PBEsol on rescaled r2SCAN geometries (VASP) predicts that substitutional V on the Si site at the (4,4) quadruple Shockley stacking fault on the (0001) plane in silicon carbide (SiC) (No. 186) (4H stacking, Zhdanov indices ordered towards the Si face, total charge +1 e) (remark: not checked against measurements; uncertain by about 0.01 eV from the potential step across the fault) has an energy change on moving the guest from a bulk cubic site on its lower-energy side of the polar fault to the site nearest the fault plane (negative if bound) of 0.105 eV and an energy change on moving the guest from a bulk cubic site on its lower-energy side of the polar fault to the lowest-energy site near the fault (negative if bound) of 0.057 eV. rev-vdW-DF2 predicts that S in place of one Si atom 2.7 Å below the Si-terminated IrSi(011) surface (axes b < a < c) (remark: this method missed its lab check on pure metals; reference state: a whole plane shifted sideways, so it may depend on the slab's size) has a solute segregation energy (zero at the corresponding site 4.5 Å deep, negative where this site is more stable) of 0.42 eV. PBEsol on rescaled r2SCAN geometries (VASP) gives antimony on a gallium site at an antiphase domain boundary lying on (110) in gallium phosphide (GaP) (No. 216) (after a lateral shift from the ideal structure, charge state 0) (remark: not checked against measurements; the reference site may not be converged) a ΔE_seg (site adjacent to the fault plane, nearest position, negative = segregation favored) of -0.701 eV. HSE06 on r2SCAN geometries (VASP) gives Zn on In's site at the intrinsic stacking fault on (111) in InSb (F-43m) (charge -1) (remark: not checked against measurements; uncertain by about 0.005 eV from the potential step across the fault) a dopant segregation energy at the site closest to the fault plane, taken from the side of the polar fault with the lower dopant energy, negative values meaning segregation is favored of 0.031 eV and a minimum segregation energy over sites near the planar fault, for the side of the polar fault on which the defect has the lower energy, negative if bound to the fault of 0.014 eV. r²SCAN gives F interstitial at the (111) intrinsic stacking fault in platinum (Pt) (No. 225) (remark: not checked against measurements) a segregation energy for the most stable site in the planar fault, with negative values meaning binding of -1.140 eV. PBEsol on r2SCAN geometries predicts that Sb replacing In at the coherent twin interface with (111) twin plane in indium arsenide (InAs) (No. 216) (rotational twin, charge state 0) (remark: not checked against measurements) has a ΔE_seg (site adjacent to the fault plane, nearest position, negative = segregation favored) of -0.030 eV and a segregation energy at the lowest-energy site near the fault (negative = bound) of -0.064 eV. PBEsol on r2SCAN geometries gives Ge replacing Cu at the peak of the γ-surface path for a 1/2[1-10] displacement on (110) in copper (Cu) (No. 225) (remark: not checked against measurements) a ΔE_seg (site adjacent to the fault plane, nearest position, negative = segregation favored) of -0.241 eV. PBEsol on r2SCAN geometries gives Tl replacing Ga at the coherent twin interface with (111) twin plane in gallium antimonide (GaSb) (No. 216) (rotational twin, charge state 0) (remark: not checked against measurements) a ΔE_seg (site adjacent to the fault plane, nearest position, negative = segregation favored) of -0.026 eV.